According to r²SCAN+rVV10, the etch step (*O)SiF3 + H2O(g) + H2O(g) → *OH + H2O(g) + SiF3(OH)(g) (H2O breaking the last Si-O back bond, with a second H2O as the proton's relay; once the site has reacted with 2 HF) on (101)-oriented α-cristobalite SiO2 with 4.9 single surface silanol groups per square nanometer (cell area 1.63 nm²) (remark: this method missed its lab check on barriers; a higher saddle may lie on the way; the saddle covers only a later part of the step) has an intrinsic activation barrier (referenced to the adsorbed reactants) of 1.07 eV, an energy of the transition state with respect to the infinitely separated reactants of -0.50 eV and a largest forward energy span between any two states of the reaction profile, including desorption of 1.74 eV.